| Compound | System | Theory | Remark | O K-edge XANES onset shift (same atom, with defect minus without) [eV] | O K-edge XAS spectral centroid relative to that of the same atom in the absence of the defect [eV] |
|---|---|---|---|---|---|
| a-Ga-Zn-O (cation ratio Ga:Zn = 5:1) | O atom (neighbours Ga at 1.85 Å (which has 4 O), Ga at 1.96 Å (4 O), Zn at 2.01 Å (4 O), Ga at 2.25 Å (5 O); 3.12 Å from the defect) at an O vacancy (charge +2; the missing O was bonded to 1 Ga and 2 Zn; nearest metals Ga at 2.3 Å, Zn at 2.9 Å, Ga at 2.9 Å, Zn at 2.9 Å and Ga at 3.3 Å) | r²SCAN with a full core hole | such values missed their lab check; a learned potential made the glass | -0.03 | 0.17 |